Calculated properties

Compound & Symmetry & Theory & Average volume per atom [Å^3/atom] \\
\hline
Cr2Na3PdSe6 & #12 & r²SCAN & 21 \\
NaLiIrCl6 & P-31c & r²SCAN & 23 \\
CaO8P2SrV & #2 & r²SCAN+U & 13 \\
BaGeIr2P & #107 & r²SCAN & 21 \\